Calculated properties

Sn_3 on single-layer MoSe2, lowest-energy 3D or upright configuration by r²SCAN+rVV10 -> shortest Sn-Sn bond length in the cluster 2.72 Å, d_min(Se_surf) 2.95 Å, Bader net charge on the supported cluster (positive = electron-deficient) 0.32 e, cluster-projected net spin moment, Hirshfeld scheme 0.0 μ_B, cluster/support interaction energy with the isolated cluster kept at its adsorbed geometry (positive for attraction) 0.97 eV